We ran r2SCAN+rVV10 on orthorhombic U₂OSe₂ (space group Pnma) and found that its energy of formation is -2.20 eV/atom.
When rhombohedral CuRbO (space group R3̄c) is calculated with PBE, the energy of formation is -0.84 eV/atom.
When orthorhombic Sc₂MgPbO₅ (space group Cmcm) is calculated with PBEsol, the energy of formation is -2.79 eV/atom.
When hexagonal Hg₃AsSe₄I (space group P6₃mc) is calculated with r2SCAN+D4, the energy of formation is -0.26 eV/atom.